DFT results

CrOScTe2 [P-1] by HSE => calculated least direct gap 0.92 eV
FeO5SbSr [Pbam] by HSE => calculated least direct gap 3.15 eV, calculated band gap with spin-orbit coupling 3.02 eV
CsNO3 (cesium nitrate) [Pmmn] by HSE => calculated least direct gap 5.14 eV
BO6Sc3 [Cmc21] by HSE => calculated least direct gap 5.65 eV
O7Sc2Ti2 [C2/c] by r2SCANh => calculated least direct gap 4.25 eV, density 4.14 g/cm³, energy above competing phases 39 meV/atom
CaGeSr [Pnma] by HSE => calculated least direct gap 0.88 eV
zinc-blende GaP [F-43m] by HSE => calculated least direct gap 2.87 eV, calculated band gap with spin-orbit coupling 2.22 eV [experimental value: smallest direct gap = 2.78 eV (zincblende, 300 K), band gap = 2.25 eV (zincblende, indirect)]
Al2S2Te [Cc] by HSE => calculated least direct gap 2.37 eV, calculated band gap with spin-orbit coupling 2.32 eV, density 3.21 g/cm³, energy above competing phases 76 meV/atom
MgMo2O4 [Fd-3m] by HSE => calculated least direct gap 2.62 eV, density 5.71 g/cm³
LiTiVO4 [P43] by r2SCAN+U => calculated least direct gap 1.31 eV
Al3N4Y [Cm] by r2SCANh => calculated least direct gap 4.30 eV, calculated band gap with spin-orbit coupling 3.70 eV, density 3.86 g/cm³, energy above competing phases 284 meV/atom
Be2HgSe3 [Cc] by HSE => calculated least direct gap 2.57 eV, density 6.18 g/cm³, energy above competing phases 50 meV/atom
NiAs-type barium oxide [P63/mmc] by r2SCAN0 => calculated least direct gap 4.82 eV, density 6.27 g/cm³, energy above competing phases 19 meV/atom [experimental value: BaO (NaCl type, Fm-3m): smallest direct gap = 3.98 eV (single crystal, 2 K, direct gap at X point); BaO (halite, Fm-3m): density = 6.09 g/cm³ (calculated from molar volume)]
Sb2TeSe2 [C2/m] by HSE => calculated least direct gap 0.82 eV
CsK2SnTe3 [P21/c] by HSE => calculated least direct gap 1.87 eV
GeTe2 (germanium ditelluride) [I-42d] by HSE => calculated least direct gap 1.59 eV